HSE06 run on monoclinic LiSe4TiV in Cm, (010)-oriented surface, 6.9 Å film finished: largest single-site spin moment (m_max) = 1.958 μB